[r2SCAN and r2SCAN+rVV10] tetragonal ordered GaSb0.5As0.5 (I-42d): ε_s = 15.1